hybrid DFT (HSE06) run on Ca1 Cu2 Mg2 (space group No. 139), Zn on the Cu site, 1 of 10 replaced finished: density of states within about 0.4 eV of the Fermi level = 0.395 states/eV per atom
DFT (r2SCAN) run on Mg3Y3CuZn2 (space group P-62m), (10-10) surface, 6.4 Å film finished: mean distance to the nearest neighbour = 2.819 Å, distance between the film's outermost nuclei = 4.893 Å, shortest distance between two atoms = 2.684 Å
hybrid DFT (HSE06) run on Au5 Ca4 Si3 (space group No. 8), Sn on the Si site (site 3 of 3), 1 of 9 replaced finished: density of states within about 0.4 eV of the Fermi level = 0.251 states/eV per atom
hybrid DFT (HSE06) run on Rh9 Ti2 Zn1 (space group No. 123), neutral Ti on the Zn site, supercell of 48 atoms finished: density of states within about 0.4 eV of the Fermi level = 0.569 states/eV per atom